Simulation summary

According to r2SCAN, Al5Ni2RhRu2 (P4mm, tetragonal) has a V/N of 12.7 Å³ per atom.

At the r²SCAN+D3(BJ) level, a neutral vacant In site (Va_In) in InTi3S6 (R-3, rhombohedral) (periodic cell with 40 atoms) (remark: doubtful: it relaxed to a cell whose proportions differ from the given one's by over 8%) shows an electronic density of states near the Fermi level (within about 0.4 eV) of 0.431 states/eV per atom.